DFT results

1. PbSe3 [P2_1/m], (100)-oriented surface, Se-terminated, with Se and Pb beneath: r2SCAN+rVV10 surface energy per unit area 0.26 J/m2
2. In5RhTb [P4/mmm], (112)-oriented surface, terminated by 2 In, with TbRhIn beneath: r2SCAN meta-GGA surface energy per unit area 0.91 J/m2
3. Ni2PtS6 [C2/m], (20-1) surface, ending in 3 S over Ni2Pt: r2SCAN+rVV10 surface energy per unit area 0.18 J/m2
4. LaOSbZn [P4/nmm], (101)-oriented surface, La-terminated, with ZnO beneath: r2SCAN meta-GGA surface energy per unit area 0.68 J/m2
5. Nb3NiS6 [P6_322], (10-10)-oriented surface, terminated by a half-occupied layer of Nb2S4, with NiNb2S4 beneath: r2SCAN meta-GGA surface energy per unit area 1.38 J/m2
6. Ca5O14Te3 [Cmce], (110)-oriented surface, Ca-terminated, with a half-occupied layer of Ca2O2 and O beneath: r2SCAN meta-GGA surface energy per unit area 1.35 J/m2
7. Pd [Fm-3m], (110) surface, ending in half a plane of Pd over Pd: r2SCAN meta-GGA surface energy per unit area 1.81 J/m2 [lab value: Pd (fcc, Fm-3m): mean surface energy 2.1 J/m²]
8. AsHgS3Tl [Cmce], (110)-oriented surface, Tl-terminated, with S and 2 S beneath: r2SCAN+rVV10 surface energy per unit area 0.37 J/m2